Ag2 Au2 Sr1 in I4/mmm, (1 0 0) facet, d_slab = 4.1 Å by vdW-DF3-opt2 (remark: doubtful: it includes the strain energy of another functional's geometry) => γ_surf 1.0 J/m^2